| compound | method | remark | result |
|---|---|---|---|
| chlorine substituting for oxygen in amorphous indium gallium zinc oxide (In:Ga:Zn = 1:1:4) | HISS | a learned potential made the glass; not checked against measurements; some of its traps are shallow in r2SCAN, and may ionise in a larger cell | site-to-site standard deviation of the +1/-1 thermodynamic transition level 0.25 eV |
| nitrogen substituting for oxygen in amorphous indium gallium zinc oxide (In:Ga:Zn = 3:1:1) | HISS | a learned potential made the glass; not checked against measurements, and a related check on crystals missed | site-to-site standard deviation of the +1/-1 thermodynamic transition level 0.34 eV; width (standard deviation) of the distribution over sites of VBM-referenced (+1/-1) transition levels 0.31 eV |
| V_O in a-In-Ga-Zn-O (In:Ga:Zn = 4:1:1) | r2SCAN | a learned potential made the glass; not checked against measurements; the RPA puts such levels lower in energy; leaves out sites that trap nothing; some of its traps are shallow in r2SCAN, and may ionise in a larger cell | site-to-site standard deviation of the +2/0 thermodynamic transition level 0.31 eV; SD of the (+2/0) CTL over sites, with any downhill hop taken in both charge states 0.29 eV; σ_sites of the +2/0 transition level, both charges at a single site 0.29 eV |
| fluorine substituting for oxygen in amorphous indium gallium zinc oxide (In:Ga:Zn = 2:3:1) | r2SCAN | a learned potential made the glass; not checked against measurements; some of its traps are shallow in r2SCAN, and may ionise in a larger cell | site-to-site standard deviation of the +1/-1 thermodynamic transition level 0.38 eV |
| hydrogen interstitial (H_i) in amorphous Ga-Zn oxide with Ga:Zn = 1:1 | r2SCAN | a learned potential made the glass; not checked against measurements; the RPA puts such levels lower in energy; some of its traps are shallow in r2SCAN, and may ionise in a larger cell | site-to-site standard deviation of the +1/-1 thermodynamic transition level 0.13 eV; SD of the (+1/-1) CTL over sites, with any downhill hop taken in both charge states 0.13 eV |
| fluorine substituting for oxygen in amorphous indium gallium zinc oxide (In:Ga:Zn = 2:1:1) | HISS | a learned potential made the glass; not checked against measurements; some sites trap no further electrons; some of its traps are shallow in r2SCAN, and may ionise in a larger cell | site-to-site standard deviation of the +1/-1 thermodynamic transition level 0.40 eV |
| H interstitial in low-density amorphous InGaZnO₄ (4.75 g/cm³) | HSE06 | a learned potential made the glass; not checked against measurements; the RPA puts such levels lower in energy | standard deviation across defect sites of the +1/-1 thermodynamic transition level (non-hydride configurations excluded at charge -1) 0.18 eV |
| interstitial H in amorphous In-Ga-Zn oxide (In:Ga:Zn = 5:1:3) | DD-PBE0 | a learned potential made the glass; not checked against measurements; some of its traps are shallow in r2SCAN, and may ionise in a larger cell | site-to-site standard deviation of the +1/-1 thermodynamic transition level 0.19 eV; SD of the (+1/-1) CTL over sites, with any downhill hop taken in both charge states 0.21 eV |